DFT results

Compound  Space group  Case  Functional  Remark  Formation energy [eV]
pyrite-type silicon diphosphide  Pa-3  neutral Si vacancy (VSi), 24-atom cell, P-rich  DFT (r2SCAN)  doubtful: it includes the strain energy of another functional's geometry  3.06